Relaxed structures from a DFT study of Al on Si's site at the perfect 60° dislocation in Si (Fd-3m)

They can include metastable forms and reference structures, such as a clean host or a free molecule. Learned potentials proposed many of the starting structures, and made any amorphous part.

The defect in the dipole's cell (AlSi575), relaxed in r2SCAN:
576
Lattice="18.2425 -18.9558 -1.0481 21.6862 18.9558 0.6063 0 0 15.3992" pbc="T T T"
Si 23.823 -0.403 -0.183
Si 25.964 0.441 -0.191
Si 17.625 -2.761 -0.064
Si 19.82 -16.202 0.007
Si 22.105 -15.404 0.02
Si 20.052 -6.72 0.048
Si 22.264 -5.923 0.047
Si 15.475 -3.597 0.003
Si 22.108 -3.556 -0.036
Si 24.319 -2.741 -0.018
Si 15.484 -15.428 0.062
Si 15.638 -13.079 0.133
Si 22.271 -13.037 0.07
Si 24.543 -12.275 0.11
Si 17.843 -12.249 0.086
Si 17.892 -9.889 0.105
Si 24.591 -9.884 0.107
Si 20.102 -9.084 0.08
Si 13.499 -6.834 0.143
Si 26.856 -6.665 0.121
Si 15.641 -5.95 0.083
Al 29.12 -3.272 0.13
Si 11.299 -3.177 0.14
Si 13.539 -9.152 0.172
Si 26.84 -9.081 0.166
Si 29.103 -5.795 0.187
Si 11.339 -9.884 0.341
Si 10.893 -0.929 0.328
Si 31.599 -2.602 0.366
Si 32.273 -0.317 0.447
Si 9.129 -6.142 0.48
Si 38.797 -0.425 0.51
Si 34.525 0.413 0.515
Si 6.914 -6.784 0.604
Si 9.145 -3.857 0.589
Si 34.955 2.74 0.726
Si 4.995 -2.745 0.755
Si 30.79 3.838 0.891
Si 33.022 6.767 0.877
Si 5.437 -0.409 0.967
Si 7.711 0.312 1.037
Si 1.145 0.411 0.971
Si 30.807 6.122 1.002
Si 8.4 2.621 1.132
Si 28.597 9.866 1.14
Si 29.039 0.895 1.154
Si 28.639 3.146 1.339
Si 10.842 3.292 1.341
Si 10.841 5.745 1.295
Si 26.438 6.816 1.337
Si 13.086 9.058 1.314
Si 26.397 9.134 1.309
Si 24.303 13.068 1.348
Si 17.675 5.913 1.434
Si 24.293 5.938 1.398
Si 13.095 6.634 1.359
Si 19.887 6.71 1.433
Si 19.835 9.074 1.401
Si 15.341 9.863 1.374
Si 22.046 9.879 1.377
Si 22.096 12.239 1.395
Si 15.388 12.259 1.372
Si 17.663 13.021 1.412
Si 24.462 15.42 1.419
Si 15.622 2.725 1.495
Si 22.308 2.747 1.545
Si 17.831 3.547 1.516
Si 24.459 3.586 1.478
Si 17.837 15.391 1.462
Si 20.121 16.187 1.474
Si 13.975 -0.456 1.672
Si 20.538 -0.412 1.726
Si 16.115 0.388 1.661
Si 22.716 0.404 1.733
Si 27.165 -0.292 1.777
Si 18.755 -15.4 1.944
Si 18.754 -3.567 1.877
Si 14.375 -2.806 1.922
Si 20.939 -2.761 1.867
Si 16.52 -16.238 1.968
Si 18.929 -13.039 2.001
Si 21.167 -12.238 1.995
Si 21.221 -9.869 2.005
Si 16.795 -9.098 2.034
Si 23.458 -9.079 2.021
Si 16.738 -6.744 2.009
Si 23.427 -6.697 1.983
Si 18.923 -5.928 1.965
Si 25.661 -5.878 2.015
Si 12.363 -3.907 2.045
Si 25.536 -3.488 1.957
Si 27.75 -2.59 2.029
Si 14.574 -12.263 2.065
Si 14.611 -9.926 2.094
Si 27.975 -9.922 2.109
Si 30.227 -6.642 2.128
Si 12.435 -6.189 2.12
Si 32.515 -5.876 2.242
Si 10.236 -9.164 2.304
Si 32.673 -3.485 2.281
Si 31.175 0.704 2.256
Si 10.23 -6.864 2.366
Si 35.006 -2.766 2.359
Si 35.508 -0.431 2.438
Si 8.128 -2.949 2.547
Si 37.774 0.379 2.456
Si 5.866 -5.963 2.551
Si 5.942 -3.637 2.65
Si 33.951 3.612 2.666
Si 10.847 -0.896 2.773
Si 31.747 2.929 2.758
Si 34.054 5.942 2.774
Si 2.192 -0.397 2.897
Si 4.479 0.406 2.935
Si 8.569 -0.667 2.957
Si 4.953 2.743 2.994
Si 29.715 6.826 2.975
Si 29.697 9.128 3.037
Si 7.299 3.466 3.059
Si 7.42 5.856 3.092
Si 27.549 6.044 3.244
Si 9.709 6.6 3.197
Si 11.97 9.892 3.231
Si 25.308 9.935 3.226
Si 12.149 2.625 3.321
Si 14.285 5.876 3.306
Si 16.52 6.692 3.346
Si 23.189 6.73 3.321
Si 16.48 9.073 3.309
Si 23.135 9.084 3.296
Si 18.719 9.86 3.326
Si 18.773 12.23 3.335
Si 25.345 12.262 3.26
Si 21.013 13.03 3.33
Si 25.548 2.808 3.429
Si 14.397 3.494 3.384
Si 21.176 3.558 3.449
Si 27.645 3.719 3.369
Si 21.004 5.917 3.365
Si 21.195 15.391 3.389
Si 23.438 16.221 3.371
Si 12.69 0.307 3.501
Si 18.992 2.748 3.463
Si 17.22 -0.423 3.629
Si 19.385 0.4 3.622
Si 23.921 -0.39 3.684
Si 26.081 0.506 3.689
Si 15.485 -3.601 3.848
Si 22.096 -3.552 3.82
Si 17.633 -2.766 3.792
Si 24.307 -2.743 3.838
Si 19.822 -16.197 3.859
Si 15.461 -15.434 3.898
Si 22.104 -15.394 3.87
Si 22.272 -13.028 3.919
Si 17.838 -12.253 3.934
Si 20.101 -9.085 3.928
Si 20.051 -6.719 3.895
Si 15.64 -5.957 3.939
Si 22.264 -5.921 3.894
Si 11.221 -2.997 3.852
Si 15.628 -13.079 3.971
Si 24.546 -12.264 3.957
Si 17.889 -9.891 3.953
Si 24.594 -9.871 3.954
Si 26.85 -9.072 4.013
Si 13.512 -6.873 4.047
Si 26.841 -6.647 3.965
Si 29.092 -5.758 4.02
Si 29.061 -3.303 3.981
Si 13.543 -9.184 4.051
Si 11.336 -9.907 4.197
Si 31.503 -2.646 4.179
Si 32.059 -0.31 4.202
Si 9.138 -6.096 4.317
Si 34.402 0.405 4.322
Si 6.924 -6.757 4.446
Si 9.138 -3.798 4.412
Si 38.811 -0.43 4.368
Si 5.019 -2.746 4.622
Si 34.919 2.73 4.559
Si 33.012 6.741 4.735
Si 1.137 0.418 4.817
Si 30.799 3.781 4.765
Si 5.538 -0.421 4.858
Si 30.798 6.078 4.863
Si 7.881 0.291 4.974
Si 8.434 2.627 4.993
Si 28.6 9.891 4.984
Si 26.425 6.857 5.132
Si 26.394 9.167 5.129
Si 10.857 3.299 5.2
Si 10.848 5.748 5.15
Si 24.292 5.949 5.246
Si 13.101 6.63 5.215
Si 13.091 9.051 5.17
Si 15.344 9.861 5.227
Si 22.047 9.88 5.228
Si 22.098 12.241 5.247
Si 15.39 12.255 5.22
Si 24.309 13.064 5.21
Si 15.611 2.725 5.343
Si 28.715 2.978 5.325
Si 24.444 3.597 5.338
Si 17.671 5.909 5.285
Si 19.885 6.707 5.286
Si 19.834 9.073 5.253
Si 17.667 13.016 5.264
Si 17.853 15.382 5.319
Si 24.478 15.419 5.283
Si 20.129 16.184 5.328
Si 22.299 2.753 5.389
Si 17.826 3.541 5.366
Si 13.842 -0.501 5.495
Si 16.009 0.377 5.496
Si 20.547 -0.412 5.558
Si 22.712 0.409 5.55
Si 18.753 -3.571 5.733
Si 20.934 -2.761 5.721
Si 27.241 -0.323 5.677
Si 16.503 -16.235 5.81
Si 18.746 -15.403 5.792
Si 21.164 -12.24 5.846
Si 23.418 -6.702 5.834
Si 18.93 -5.93 5.816
Si 12.289 -3.739 5.807
Si 25.539 -3.505 5.792
Si 14.375 -2.81 5.759
Si 18.924 -13.042 5.851
Si 14.59 -12.278 5.921
Si 21.218 -9.871 5.855
Si 16.8 -9.097 5.885
Si 23.456 -9.083 5.871
Si 16.746 -6.742 5.86
Si 12.387 -6.064 5.936
Si 25.653 -5.889 5.871
Si 27.792 -2.642 5.864
Si 14.628 -9.951 5.954
Si 27.975 -9.914 5.959
Si 30.225 -6.609 5.978
Si 10.239 -9.146 6.144
Si 32.516 -5.869 6.087
Si 32.636 -3.477 6.118
Si 10.221 -6.844 6.205
Si 34.986 -2.758 6.187
Si 35.461 -0.42 6.246
Si 31.367 0.649 6.219
Si 37.749 0.383 6.284
Si 5.884 -5.958 6.407
Si 8.19 -2.949 6.42
Si 29.088 0.878 6.406
Si 5.988 -3.628 6.513
Si 33.993 3.62 6.53
Si 31.807 2.931 6.632
Si 34.07 5.946 6.629
Si 2.174 -0.393 6.729
Si 4.441 0.418 6.746
Si 4.953 2.75 6.835
Si 29.706 6.847 6.815
Si 8.771 -0.725 6.915
Si 7.3 3.482 6.899
Si 7.419 5.869 6.937
Si 29.7 9.146 6.877
Si 9.709 6.608 7.045
Si 27.574 3.889 7.134
Si 27.5 6.171 7.06
Si 23.14 9.089 7.147
Si 11.965 9.909 7.069
Si 25.326 9.911 7.087
Si 25.364 12.248 7.115
Si 12.152 2.594 7.18
Si 14.394 3.482 7.239
Si 14.283 5.865 7.161
Si 21.012 5.916 7.216
Si 16.516 6.687 7.197
Si 23.195 6.737 7.172
Si 16.479 9.068 7.16
Si 18.717 9.857 7.177
Si 18.77 12.225 7.187
Si 21.01 13.026 7.181
Si 21.192 15.387 7.242
Si 23.426 16.225 7.216
Si 18.993 2.748 7.313
Si 25.558 2.792 7.258
Si 21.179 3.555 7.303
Si 17.217 -0.419 7.444
Si 12.753 0.281 7.424
Si 23.819 -0.403 7.516
Si 19.393 0.4 7.453
Si 25.96 0.441 7.507
Si 17.619 -2.762 7.635
Si 19.821 -16.2 7.707
Si 22.107 -15.401 7.72
Si 20.049 -6.722 7.748
Si 22.261 -5.925 7.747
Si 15.47 -3.598 7.703
Si 22.102 -3.558 7.663
Si 24.313 -2.741 7.682
Si 15.475 -15.435 7.761
Si 15.634 -13.084 7.833
Si 22.274 -13.032 7.769
Si 17.84 -12.252 7.786
Si 24.548 -12.268 7.81
Si 17.89 -9.891 7.804
Si 24.595 -9.873 7.807
Si 20.101 -9.086 7.779
Si 13.498 -6.834 7.843
Si 26.843 -6.645 7.82
Si 15.64 -5.951 7.783
Si 29.09 -3.302 7.837
Si 11.299 -3.177 7.839
Si 13.538 -9.152 7.872
Si 26.852 -9.072 7.866
Si 29.098 -5.757 7.885
Si 11.339 -9.884 8.041
Si 10.894 -0.929 8.028
Si 31.537 -2.638 8.051
Si 32.225 -0.328 8.144
Si 9.129 -6.141 8.18
Si 38.795 -0.425 8.21
Si 34.5 0.393 8.214
Si 6.914 -6.784 8.304
Si 9.145 -3.857 8.288
Si 34.942 2.729 8.425
Si 4.998 -2.745 8.455
Si 30.79 3.839 8.591
Si 33.022 6.767 8.576
Si 5.439 -0.409 8.667
Si 7.713 0.313 8.736
Si 1.146 0.412 8.671
Si 30.807 6.124 8.701
Si 8.402 2.622 8.832
Si 28.597 9.867 8.839
Si 29.042 0.91 8.852
Si 28.636 3.159 9.041
Si 10.843 3.292 9.041
Si 10.841 5.746 8.995
Si 26.438 6.817 9.038
Si 13.085 9.063 9.014
Si 26.397 9.135 9.009
Si 24.305 13.068 9.048
Si 17.675 5.913 9.134
Si 24.292 5.941 9.096
Si 13.095 6.636 9.059
Si 19.888 6.709 9.133
Si 19.836 9.073 9.101
Si 15.342 9.864 9.074
Si 22.047 9.879 9.077
Si 22.098 12.239 9.095
Si 15.387 12.26 9.072
Si 17.663 13.021 9.112
Si 24.468 15.419 9.118
Si 15.623 2.722 9.195
Si 22.307 2.747 9.243
Si 17.83 3.547 9.216
Si 24.457 3.59 9.173
Si 17.831 15.39 9.162
Si 20.119 16.188 9.174
Si 13.975 -0.456 9.372
Si 20.534 -0.412 9.423
Si 16.115 0.386 9.362
Si 22.712 0.404 9.432
Si 27.178 -0.296 9.456
Si 18.753 -15.4 9.643
Si 18.748 -3.568 9.574
Si 25.541 -3.495 9.641
Si 14.373 -2.807 9.623
Si 20.931 -2.761 9.562
Si 16.517 -16.239 9.667
Si 18.928 -13.039 9.7
Si 21.167 -12.237 9.695
Si 21.22 -9.869 9.704
Si 16.794 -9.099 9.734
Si 23.458 -9.078 9.722
Si 16.737 -6.745 9.709
Si 23.421 -6.698 9.684
Si 18.922 -5.929 9.665
Si 25.656 -5.881 9.723
Si 12.361 -3.908 9.745
Si 27.789 -2.611 9.693
Si 14.573 -12.264 9.765
Si 14.61 -9.927 9.794
Si 27.974 -9.918 9.811
Si 30.224 -6.615 9.842
Si 12.435 -6.19 9.82
Si 32.517 -5.879 9.947
Si 10.236 -9.164 10.004
Si 32.634 -3.492 9.99
Si 34.986 -2.764 10.048
Si 31.166 0.706 9.968
Si 10.23 -6.864 10.066
Si 35.498 -0.432 10.137
Si 8.129 -2.95 10.247
Si 37.768 0.379 10.153
Si 5.866 -5.963 10.251
Si 5.943 -3.637 10.35
Si 33.95 3.611 10.366
Si 10.848 -0.897 10.474
Si 31.746 2.931 10.46
Si 34.053 5.941 10.474
Si 2.194 -0.397 10.596
Si 4.481 0.407 10.634
Si 8.57 -0.667 10.657
Si 4.954 2.744 10.693
Si 29.714 6.827 10.675
Si 29.697 9.129 10.736
Si 7.3 3.467 10.758
Si 7.42 5.859 10.792
Si 27.549 6.045 10.945
Si 9.709 6.601 10.897
Si 11.964 9.904 10.922
Si 25.309 9.935 10.927
Si 12.149 2.625 11.021
Si 14.287 5.872 11.003
Si 16.52 6.692 11.045
Si 23.19 6.728 11.021
Si 16.48 9.073 11.009
Si 23.136 9.083 10.996
Si 18.72 9.859 11.025
Si 18.773 12.228 11.034
Si 25.346 12.261 10.96
Si 21.014 13.029 11.029
Si 25.551 2.805 11.114
Si 14.398 3.491 11.082
Si 21.177 3.557 11.149
Si 27.646 3.72 11.074
Si 21.005 5.916 11.065
Si 21.199 15.39 11.085
Si 23.441 16.221 11.068
Si 12.691 0.307 11.201
Si 18.992 2.747 11.163
Si 17.221 -0.424 11.329
Si 19.385 0.4 11.322
Si 23.92 -0.39 11.377
Si 26.082 0.505 11.377
Si 15.485 -3.602 11.548
Si 22.096 -3.553 11.504
Si 17.633 -2.767 11.492
Si 24.306 -2.742 11.53
Si 19.822 -16.197 11.557
Si 15.46 -15.434 11.598
Si 22.103 -15.394 11.568
Si 22.272 -13.028 11.618
Si 17.838 -12.253 11.633
Si 20.101 -9.085 11.628
Si 20.051 -6.719 11.594
Si 15.64 -5.957 11.639
Si 22.264 -5.921 11.596
Si 11.221 -2.997 11.554
Si 15.628 -13.08 11.671
Si 24.545 -12.264 11.657
Si 17.888 -9.892 11.652
Si 24.594 -9.872 11.656
Si 26.85 -9.072 11.717
Si 13.512 -6.874 11.747
Si 26.84 -6.647 11.673
Si 29.09 -5.758 11.742
Si 29.054 -3.301 11.677
Si 13.542 -9.184 11.751
Si 11.336 -9.908 11.896
Si 31.498 -2.646 11.902
Si 32.055 -0.31 11.912
Si 9.138 -6.096 12.017
Si 34.4 0.405 12.026
Si 6.924 -6.757 12.146
Si 9.138 -3.798 12.113
Si 38.811 -0.43 12.063
Si 5.019 -2.746 12.321
Si 34.918 2.73 12.259
Si 33.011 6.74 12.434
Si 1.137 0.418 12.514
Si 30.797 3.78 12.467
Si 5.538 -0.421 12.557
Si 30.797 6.077 12.563
Si 7.881 0.291 12.674
Si 8.434 2.627 12.692
Si 28.6 9.89 12.684
Si 10.847 5.748 12.849
Si 26.425 6.856 12.834
Si 26.394 9.166 12.83
Si 10.857 3.299 12.899
Si 24.295 5.943 12.943
Si 13.101 6.629 12.906
Si 13.091 9.049 12.86
Si 15.343 9.862 12.925
Si 22.047 9.879 12.928
Si 22.098 12.24 12.947
Si 15.389 12.257 12.929
Si 24.309 13.064 12.909
Si 15.612 2.724 13.042
Si 28.716 2.968 13.028
Si 24.45 3.589 13.034
Si 17.672 5.909 12.985
Si 19.886 6.707 12.986
Si 19.835 9.073 12.953
Si 17.666 13.015 12.961
Si 17.852 15.381 13.006
Si 24.478 15.419 12.981
Si 20.129 16.184 13.017
Si 22.301 2.752 13.087
Si 17.828 3.54 13.066
Si 13.843 -0.502 13.195
Si 16.011 0.376 13.196
Si 22.715 0.409 13.25
Si 20.55 -0.413 13.256
Si 18.759 -3.57 13.43
Si 20.943 -2.761 13.416
Si 27.222 -0.313 13.354
Si 16.506 -16.234 13.508
Si 18.748 -15.403 13.491
Si 18.924 -13.042 13.55
Si 21.164 -12.241 13.546
Si 23.423 -6.701 13.535
Si 18.931 -5.93 13.516
Si 12.29 -3.739 13.508
Si 25.527 -3.497 13.472
Si 14.377 -2.81 13.46
Si 27.743 -2.609 13.526
Si 14.591 -12.277 13.62
Si 21.218 -9.871 13.554
Si 16.801 -9.096 13.585
Si 23.456 -9.083 13.573
Si 16.747 -6.741 13.56
Si 12.387 -6.064 13.636
Si 25.657 -5.885 13.58
Si 14.629 -9.951 13.653
Si 27.976 -9.918 13.661
Si 30.226 -6.637 13.692
Si 10.239 -9.146 13.844
Si 32.512 -5.864 13.793
Si 32.664 -3.468 13.835
Si 10.221 -6.844 13.905
Si 35.003 -2.761 13.876
Si 35.47 -0.421 13.945
Si 31.369 0.645 13.932
Si 37.754 0.383 13.981
Si 5.883 -5.958 14.107
Si 8.189 -2.949 14.121
Si 29.084 0.861 14.106
Si 5.986 -3.628 14.213
Si 33.993 3.62 14.231
Si 31.806 2.929 14.332
Si 34.07 5.946 14.329
Si 2.172 -0.393 14.427
Si 4.44 0.418 14.444
Si 4.952 2.749 14.534
Si 29.706 6.846 14.515
Si 8.77 -0.724 14.614
Si 7.299 3.481 14.598
Si 7.419 5.867 14.637
Si 29.7 9.146 14.577
Si 9.708 6.606 14.744
Si 27.575 3.884 14.835
Si 27.501 6.167 14.761
Si 23.14 9.086 14.846
Si 11.971 9.896 14.758
Si 25.326 9.911 14.787
Si 25.363 12.248 14.815
Si 12.152 2.594 14.88
Si 14.394 3.483 14.937
Si 14.282 5.868 14.857
Si 21.013 5.915 14.915
Si 16.516 6.687 14.896
Si 23.198 6.732 14.871
Si 16.478 9.068 14.859
Si 18.716 9.858 14.876
Si 18.77 12.226 14.886
Si 21.009 13.027 14.879
Si 21.187 15.388 14.937
Si 23.423 16.225 14.913
Si 18.995 2.747 15.012
Si 25.558 2.788 14.961
Si 21.181 3.554 15.002
Si 17.22 -0.418 15.144
Si 12.753 0.281 15.123
Si 19.397 0.399 15.153
